{"formula": "orthorhombic SrHfO3 (010) on top of tetragonal AlInAs2 (001) [zincblende (100)]", "xc": "r2SCAN+rVV10 with HSE06 band edges", "valence offset (film less substrate) [eV]": -2.33, "conduction offset (film less substrate) [eV]": 2.01}
{"formula": "antifluorite Na2Te (111) on top of β-TeO3 (10-11)", "xc": "r2SCAN+rVV10 with HSE06 band edges", "valence offset (film less substrate) [eV]": 1.79, "conduction offset (film less substrate) [eV]": 1.37}
{"formula": "P63mc BeO(10-10) on Fm-3m NaBr(100)", "xc": "r2SCAN+rVV10 with HSE06 band edges", "valence offset (film less substrate) [eV]": -1.14, "conduction offset (film less substrate) [eV]": 3.11}
{"formula": "cubic RbCl (100) on top of rock-salt LuN (100), coincidence cell 2", "xc": "r2SCAN+rVV10 with HSE06 band edges", "valence offset (film less substrate) [eV]": -4.02, "conduction offset (film less substrate) [eV]": 1.21}
{"formula": "Fd-3m ZnGa2O4(100) on F-43m InP(100), fit 2", "xc": "r2SCAN+rVV10 with HSE06 band edges", "valence offset (film less substrate) [eV]": -2.48, "conduction offset (film less substrate) [eV]": 0.560}
{"formula": "Pmc21 AlGaN2(010) [wurtzite (10-10)] on Fm-3m ScN(100)", "xc": "r2SCAN+rVV10 with HSE06 band edges", "valence offset (film less substrate) [eV]": -1.67, "conduction offset (film less substrate) [eV]": 1.80}
{"formula": "β-Ba2TiO4 (001) on top of tetragonal PtS (110)", "xc": "r2SCAN+rVV10 with HSE06 band edges", "valence offset (film less substrate) [eV]": -1.84, "conduction offset (film less substrate) [eV]": 2.35}
{"formula": "rhombohedral RbYS2 (11-20) on top of tetragonal Bi2O2Se (101)", "xc": "r2SCAN+rVV10 with HSE06 band edges", "valence offset (film less substrate) [eV]": 0.164, "conduction offset (film less substrate) [eV]": 2.44}
{"formula": "Fm-3m KF(100) on P63/mmc WS2(0001)", "xc": "r2SCAN+rVV10 with HSE06 band edges", "valence offset (film less substrate) [eV]": -2.60, "conduction offset (film less substrate) [eV]": 4.30}
{"formula": "cubic BaO (100) on top of tetragonal BaSrTi2O6 (110) [perovskite (100)]", "xc": "r2SCAN+rVV10 with HSE06 band edges", "valence offset (film less substrate) [eV]": 0.129, "conduction offset (film less substrate) [eV]": 0.0510}
{"formula": "P63mc AlN(11-20) on R-3c Al2O3(01-12), fit 2", "xc": "r2SCAN+rVV10 with HSE06 band edges", "valence offset (film less substrate) [eV]": 1.49, "conduction offset (film less substrate) [eV]": -1.06}
{"formula": "F-43m AlSb(100) on I-42d CuInTe2(001), fit 3", "xc": "r2SCAN+rVV10 with HSE06 band edges", "valence offset (film less substrate) [eV]": -0.398, "conduction offset (film less substrate) [eV]": 0.325}